Simulation summary

Crystal	Space group	System	Method	Remark	Result
GaAl7N8	Cm	Ru on Ga's site, an ordered alloy	r²SCAN with HSE06 band edges	such peaks were too low in GaN	luminescence band maximum for radiative capture of a hole by the defect with charge 0 2.19 eV
a-In–Ga–Zn–O with cation ratio In:Ga:Zn = 1:3:2	-	O atom (neighbours Ga at 1.84 Å (which has 4 O), In at 2.03 Å (5 O), Zn at 2.13 Å (5 O); 2.58 Å from the defect) at interstitial H (charge -1; as H on metal; nearest metals Zn at 1.7 Å, In at 1.8 Å, Ga at 2.8 Å, In at 3.2 Å and Zn at 3.2 Å)	HSE06 ΔSCF on r²SCAN geometries	not checked against measurements; a learned potential made the glass; the structure isn't a minimum in HSE06; usually not the lowest form at this charge; without the cell's charged background, about 0.2 eV higher per unit of positive charge	O 1s XPS binding energy shift vs. the mean over O atoms in the defect-free film -0.31 eV
HF/H3O⁺ pathway for Si–O cleavage of the SiO_xN_y model cluster SiF3-OSi(NH2)3 in water	-	3 extra explicit H2O, [preassociated etchant] = 1 M, associative mechanism	PBE0-D3(BJ)/SMD//B3LYP-D4	this method missed its lab check	free energy of the pre-reaction complex with respect to the isolated reactants at 25 °C -20.3 kJ mol⁻¹; ΔG_TS1 referenced to the separate reactants (Si–F bond making and H transfer, T = 25 °C) -13.1 kJ mol⁻¹; G_rel of the 1st intermediate (adduct, T = 25 °C, referenced to separated reactants) -61.9 kJ mol⁻¹; ΔG‡(TS2) with respect to the separated reactants for Si–O bond formation at 25 °C -35.1 kJ mol⁻¹; ΔG(IM2) relative to isolated reactants (adduct, T = 25 °C) -64.2 kJ mol⁻¹; Gibbs free energy of the third intermediate (adduct) relative to the separated reactants at 25 °C -33.7 kJ mol⁻¹
gas-phase reaction SiCl(CH3)3 + SiH3NHSiH3 → Si(CH3)3(N(SiH3)2) + HCl	-	second reactant: a molecular model of an imide bridge; surface modeled: silicon nitride	r²SCAN-D4//ωB97X-D3(BJ)	not checked against measurements	enthalpy barrier at 298 K with respect to the free reactants on the singlet potential energy surface 119.9 kJ mol⁻¹
the gas-phase dissociative ionization e⁻ + Sr(O2CH)2 → Sr(O2CH) + O2CH⁺ (rearranged) + 2 e⁻	-	-	r²SCAN-D4//ωB97X-D3(BJ)	not checked against measurements	thermodynamic energy threshold E_thr at 0 K 13.13 eV
B1 titanium carbide	-	substitutional germanium on the titanium site	PBEsol	not checked against measurements	formation energy change ΔE_form for a -1.5% hydrostatic change in cell volume 20 meV; formation energy change ΔE_form for a +1.5% hydrostatic change in cell volume -21 meV; ΔE_f at -2% biaxial strain in the (001) plane 10 meV; ΔE_f at +2% biaxial strain in the (001) plane -88 meV; strain-induced shift in formation energy, uniaxial stress along [100], ε = -1% 2 meV; strain-induced shift in formation energy, uniaxial stress along [100], ε = +1% -14 meV
gas-phase bond fission of RuI2(CO)2 yielding RuI(CO)2 + I	-	-	CCSD(T)//ωB97X-D3(BJ)	not checked against measurements	bond dissociation energy (BDE) at 0 K 2.09 eV
titanium nitride	No. 225	iodine trapped by the nitrogen vacancy, I coordinated by 6 Ti and 12 N	r2SCAN	not checked against measurements; the small cell strains the interstitial, raising its energy; the small cell strains the trapped impurity, raising its energy	E_b of interstitial I to the vacancy (no ZPE, E_b > 0 for attraction) 6.52 eV; interstitial I–vacancy binding energy including zero-point energy (positive = attractive) 6.52 eV
hexafluoroacetylacetone (enol) adsorbed on hydroxylated α-Al2O3(0001), with 15.3 bridging OH per nm²	-	coverage 0.73 × 10¹⁴ cm⁻², molecular state	r²SCAN+rVV10	at best metastable, as a reacted form is lower in r2SCAN+rVV10	slab deformation energy 0.05 eV; adsorbate strain energy (distortion/interaction analysis) 0.06 eV; adsorbate-surface interaction energy E_int at the adsorbed geometry -0.98 eV; nonlocal dispersion contribution to the adsorption energy -0.50 eV
gas-phase dissociative ionization e⁻ + SnH3(tBu) → SnH3 + tBu⁺ + 2 e⁻	-	-	ωB97M-V//ωB97X-D3(BJ)	not checked against measurements	thermodynamic energy threshold E_thr at 0 K 9.10 eV
the gas-phase ion-pair formation e⁻ + Zr(OMe)4(NH3) → Zr(OMe)4⁻ + NH3⁺ + e⁻	-	-	ωB97M-V//ωB97X-D3(BJ)	not checked against measurements	thermodynamic energy threshold E_thr at 0 K 11.19 eV
SiF2 adsorbed on a free monolayer of MoS2	-	coverage 0.72 per nm², intact	r²SCAN+rVV10	-	net Bader charge of the adsorbate -0.03 e; VL shift upon adsorption 0.26 eV
free-standing HfO2 slab (parent phase: antipolar orthorhombic Pbca, orientation: (100), cation layers: 6)	-	indexed to lattice parameters 10.0, 5.2 and 5.0 Å, both faces N-substituted, each with 1 × (2 N for 3 O) per 26 Å² cell	one-shot HSE06 on r²SCAN+rVV10 orbitals and geometries	not checked against measurements; the k-mesh can miss a band edge	electron affinity E_vac − E_C (bulk E_C, avg. of both faces) 2.26 eV
free-standing brookite TiO2(111) slab with 4 cation layers	-	pristine surface, indexed using lattice parameters 9.2, 5.4 and 5.1 Å	PBEsol on r²SCAN+rVV10 geometries	not checked against measurements	surface energy per unit area (mean of both faces) 0.89 J/m2; unsigned vacuum potential jump ΔV_vac between opposite faces 0.00 eV
LiIrSn4	No. 140	after r2SCAN structural relaxation	LAK + Boltzmann transport with a constant mean free path	the same calculation in r2SCAN missed its lab check; the mean Hall coefficient's sign depends on the scattering that is assumed; so anisotropic that a polycrystal's value can lie far from the mean	normal Hall coefficient at 295 K (low field along a, negative for n-type conduction) -9.15 ×10⁻¹⁰ m³/C; ordinary Hall resistivity per unit field ρ_H/B at 295 K for weak B along c (negative for electron-like conduction) -30.7 ×10⁻¹⁰ m³/C; directionally averaged low-field Hall coefficient R_0 at T = 295 K -16.3 ×10⁻¹⁰ m³/C
bare RuAl(110) surface	-	N atom (bonded to 2 H and C, and to Ru of the surface) of intact adsorbed tBuNH2, θ = 1.00 nm⁻²	r²SCAN+rVV10	-	N-H bond distance 1.02 Å; N-C bond distance 1.50 Å; r(N_ads–Ru_surf) 2.26 Å; vertical distance above the highest heavy atom of the adsorbate-free surface 2.4 Å
phosphorus-doped oxide (PSG) with 1 P per 8 Si (Si32P4O74 cell)	-	reaction P=O + NH3 → P(NH2)-OH of one molecule with one P=O bond, at one 1.45 Å bond picked for a low transition state, with the attacked P bonded to 4 O, and the double bond's O to 1 P, at the transition state	r²SCAN+rVV10	the glass is a bond-switching model	q_Bader(attacked P) 3.69 e; Bader charge on the O atom of the double bond -1.40 e; Bader charge of the molecule-derived N -1.45 e; Bader charge on the transferred H atom 0.57 e
gaseous SiMe3(NHMe)	-	name: trimethyl(methylamino)silane	ωB97X-D3(BJ)	-	centre-to-ligand Si–C distance 1.877 Å; Si–N interatomic distance 1.731 Å; min ∠C-Si-C 108 deg; θ_max(C–Si–C) 111 deg; smallest C–Si–N bond angle 107 deg; maximum C-Si-N angle 112 deg
non-crystalline Ga-Zn oxide of metal composition Ga:Zn = 1:1	-	Ga atom (bonded to 5 O; 3.72 Å from the defect) at interstitial H (charge +1; as a hydroxyl; nearest metals Ga at 2.4 Å, Ga at 2.4 Å, Ga at 2.9 Å, Ga at 3.1 Å and Ga at 3.7 Å)	LAK on r²SCAN geometries	such values missed their lab check; a learned potential made the glass	C_Q(⁷¹Ga) -9.8 MHz
nickel monosilicide	No. 62	Ti solute, element-rich limits at μ_i = μ_i(pure element) or where a vacancy formation energy reaches zero, other compounds neglected	PBEsol on r²SCAN geometries	the same calculation in r2SCAN missed its lab check; this route is in doubt	equilibrium activation energy for diffusion by the Ni vacancy mechanism, relative to its most stable site (Ni-rich limit) 5.87 eV; equilibrium E_a for Ni-vacancy-assisted diffusion from the ground-state site, Si-rich 2.83 eV
180° domain wall on the (11-20) plane in wurtzite AlP	-	armchair inversion domain boundary, +3% biaxial strain perpendicular to the c axis	r²SCAN+rVV10	this method missed its lab check	dilation across the domain wall 7 pm
Si0.5Ge0.5(100), with OH on each dimer's Si and H on its Ge, on alternate sides of the row	-	butanethiol adsorbed, 1.22 nm² cell	transition-state theory on rev-vdW-DF2//r²SCAN+rVV10	not checked against measurements; one random arrangement of the alloy	molecular desorption activation energy from the local Arrhenius slope at 250 °C 0.53 eV; log10(k_des/s⁻¹) for molecular desorption at 150 °C 10.9; log10(k_des/s⁻¹) for molecular desorption at 250 °C 12.2; log10(k_des/s⁻¹) for molecular desorption at 350 °C 13.0
monoclinic ZrO2(010) between TiN(001) electrodes with 5.5 more O per nm²	-	O atom (bonded to 2 Ti at 1.93 to 2.07 Å and 1 Zr at 2.13 Å; 2.0 Å into the monoclinic ZrO2(010) from the electrode's outer plane) in a stack	PBEsol ΔSCF on r²SCAN geometries	atoms' shifts narrowly missed their lab check; one small model of the interface; the oxide's binding energies are probably too high	O 1s binding energy relative to the Fermi level, calibrated to one measured line 529.87 eV
e + AlH(PH3) → PH3 + AlH+ + 2e (dissociative ionization, gas phase)	-	-	B2GP-PLYP-D3(BJ)//ωB97X-D3(BJ)	not checked against measurements	thermodynamic energy threshold E_thr at 0 K 8.36 eV